Simulation summary

fluorinated In$_{2}$O$_{3}$(111) (bixbyite) with 3.4 μ-F per nm², recoil ejection of F from the surface, outermost surface F, 2-fold coordinated to In, one run after a 5.29 eV kick straight out along the normal, lateral cell area 1.78 nm², 0 K / r2SCAN molecular dynamics (remark: the fragment may still share charge with the slab where its flight was stopped) / rise of the F (at 7.51 fs): 0.54 Å / rise of the F (at 15.91 fs): 1.07 Å / rise of the F (at 24.12 fs): 1.51 Å / rise of the F (at 35.95 fs): 2.04 Å / rise of the F (at 50 fs): 2.57 Å / rise of the F (at 63.13 fs): 3.01 Å